Gd(TeO3)F in P21/m by r²SCAN shifted to the HSE06 gap -> refractive index at 589 nm for light polarized almost perpendicular to the bc plane 1.71, refractive index along the b axis at 589 nm 1.83, refractive index at 6° from [001] at a wavelength of 589 nm 1.89
TaNaN2 in R-3m, No. 166 by r²SCAN shifted to the HSE06 gap -> n⊥c (λ = 589 nm) 3.20, index of refraction along c at a wavelength of 589 nm 2.43
Al2Mg3N4 in C2/c, No. 15 by r²SCAN shifted to the HSE06 gap -> refractive index along the b axis at 589 nm 2.07, refractive index at 3° from [001] at a wavelength of 589 nm 2.12, refractive index at 589 nm for light polarized almost perpendicular to the bc plane 2.13
BeCd4Te5 in I-4, No. 82 by r²SCAN shifted to the HSE06 gap with spin–orbit coupling -> n⊥c (λ = 589 nm) 3.01, index of refraction along c at a wavelength of 589 nm 3.02